zinc blende InP (space group F-43m), point defect F_P, charge-neutral defect, F relaxed from the lattice site to an interstitial-like position next to a vacancy; r2SCAN meta-GGA; d(F–In) for the 2 closest In neighboring F or its starting site 2.22 angstrom; d(F–In) for the 3rd closest In neighboring F or its starting site 3.04 angstrom; fluorine–indium separation for the 4th closest In in the combined coordination environment of F and its unrelaxed site 3.12 angstrom